Calculated properties

Crystal, Symmetry, Case, Method, Remark, Result
WPtTe₄, P2/m, -, rVV10, without LO-TO splitting, maximum zone-center phonon frequency (no LO-TO splitting) 175 cm-1
GeSSe, C2, C2 atomic arrangement, PET-OMAD-S (machine-learned potential), -, aggregate shear-wave velocity VS 1.658 km/s; Debye temperature ΘD from the average sound velocity 186.8 K